gaseous ReOCl3, name: trichlorooxorhenium
functional: binary-encounter-Bethe (BEB) theory on G0W0 levels//ωB97X-D3(BJ)
remark: not checked against measurements
σ_ion (total, electron impact, 70 eV): 16.2 Å²
σ_ion (total, electron impact, 100 eV): 15.8 Å²
σ_ion (total, electron impact, 200 eV): 12.5 Å²
σ_ion (total, electron impact, 500 eV): 7.37 Å²
σ_ion (total, electron impact, 1000 eV): 4.47 Å²

the reaction C2H2* → 2 CH* on Al-terminated θ-CuAl2(001) precovered with 5.5 N per nm², 1.46 nm² cell
functional: harmonic transition-state theory on optB88-vdW//rev-vdW-DF2
remark: the same calculation in rev-vdW-DF2 missed its lab check on clean surfaces' barriers; the barrier may be too high, as the path starts above the reactants' lowest state; the surface itself rearranges; the layer rearranges into a higher form than its reference, and a lower one may exist; any barrier to entering the layer is left out
log10(reaction probability per collision from the gas) at 300 °C, site blocking by the layer ignored: 0.0

amorphous In-Ga-Zn oxide (In:Ga:Zn = 3:2:1), Ga atom (bonded to 4 O; 3.96 Å from the defect) at interstitial H (charge -1; as H on metal; nearest metals Ga at 1.6 Å, In at 2.3 Å, Zn at 2.7 Å, In at 2.8 Å and In at 3.3 Å)
functional: r²SCAN
remark: such values missed their lab check; a learned potential made the glass; usually not the lowest form at this charge
⁷¹Ga QCC (C_Q): -13.7 MHz
ηQ: 0.43

C interstitial (C_i) near the interface, nitrided SiO2 on 4H-SiC polar faces, 1.8 Å into the amorphous SiO2 from interface 1, the Si face, (0001), of 4H-SiC against nitrided SiO2, bonded to 1 C + 1 H at charge +2, bonded to 1 C + 2 Si at charge -2
functional: r²SCAN
remark: one site in one model; the defect moves or rebonds away from this site; not converged with the cell's size; the same calculation in HSE06 missed its lab check
effective Hubbard correlation energy U of the defect at charge -1: 0.05 eV

amorphous indium gallium zinc oxide with an atomic ratio of In:Ga:Zn = 1:2:1, O atom (neighbours Ga at 1.83 Å (which has 4 O), Ga at 1.85 Å (5 O), Zn at 1.97 Å (4 O), Ga at 2.31 Å (4 O); 3.03 Å from the defect) at an O vacancy (charge 0; the missing O was bonded to 1 In and 2 Ga; nearest metals Ga at 1.5 Å, Ga at 1.6 Å, In at 2.3 Å, Zn at 2.9 Å and Zn at 2.9 Å), 1 eV broadening, energies calibrated against the measured ZnO peak
functional: r²SCAN with half a core hole
remark: such values missed their lab check; a learned potential made the glass
leading-edge position of the O K-edge XAS at σ_abs = 0.25 Mb: 532.91 eV
centroid energy of the O K-edge absorption spectrum between 528 and 548 eV: 539.68 eV
E_peak (O K-edge XAS, peak 1 of 3): 536.6 eV
E_peak (O K-edge XAS, 2nd of 3 peaks): 539.6 eV
energy of the 3rd of 3 absorption maxima at the oxygen K edge: 543.8 eV

monoclinic Hf0.75Zr0.25O2 (P21/c) alloyed with Si at 6.25% of the metal sites, unstressed, disorder represented by a single Hf23Zr7Si2O64 quasirandom cell
functional: GGA-PBEsol
remark: not checked against measurements
energy referenced to the polar Pca21 structure: -51.5 meV per formula unit

a-La2Si2O7, reaction Si-O + HF → Si-F + H-O of one molecule with one Si-O bond, at one 1.61 Å bond between the attacked Si (bonded to 4 O) and the leaving O (bonded to 1 Si and 2 La, at 121° and 125° to the bond), selected for its low transition state
functional: rev-vdW-DF2 on r²SCAN+rVV10 geometries
remark: barely checked against measurements; a learned potential made the glass; other bonds change too; probably about 0.2 eV too low, to judge by coupled cluster on molecules; the search is unsure in glasses with a metal; includes the molecule's move from another atom, where it may react more easily; next to no barrier is left with zero-point energy; the attacked bond doesn't fully break
reaction barrier measured from the molecule's most stable state beside the bond: 0.01 eV

bulk diffusion of Nb in fcc Rh
functional: r²SCAN
remark: this method missed its lab check
Em of the substitutional Nb–Rh vacancy pair: 1.98 eV

zinc-blende SiC, gold atom occupying a silicon lattice site, total magnetic moment 1 μB for q = +2 and 2 μB for q = +1
functional: HSE
remark: such energies were too low in their lab check
vertical emission energy for radiative electron capture at charge state +2: 1.92 eV
vertical photoionization energy for hole emission from charge state +2: 0.31 eV

perovskite BaZrO3:Y,Nb (1 Y_Zr + 1 Nb_Zr per 8 f.u.), most stable configuration found, fully relaxed (zero stress), space group P4/m, a ≤ b ≤ c in pseudocubic setting, single domain, clamped, 0 K
functional: GGA-PBEsol
remark: not checked against measurements
εr along b between E = −1 and +1 MV/cm: 92.0
ΔPb from 0 to 1 MV/cm (E ∥ b): 8.05 μC/cm²
energy stored per unit volume in a 1 MV/cm field parallel to b: 3.36 J/cm³

Si–O bond cleavage in Si(OSiH3)F2-OSiH3 (a cluster model of SiO2) by HF2⁻ in aqueous solution, associative path, 1 extra explicit water, 1 M etchant
functional: LC-ωPBE-D3(BJ)/SMD//B3LYP-D4
remark: this method missed its lab check; the change with temperature is unreliable; with so few waters the barrier may be far off
common logarithm of the transition-state theory (TST) rate per bond per second in 1 molar etchant at 80 °C: 4.2

a-SiO2 terminated by OH at an areal density of 4.1 nm⁻², band of the antisymmetric Hf-Cl stretch of Cl bonded to Hf (one mode per cell) at the reacting site after the step O-H* + HfCl4 → O-HfCl3* + HCl, 1.5 nm² supercell
functional: GGA-PBEsol
remark: such values missed their lab check in r2SCAN+rVV10; one small patch, and a learned potential made the glass; the product may have lower forms; less sure, as it couples to atoms that were held
harmonic frequency: 325 cm-1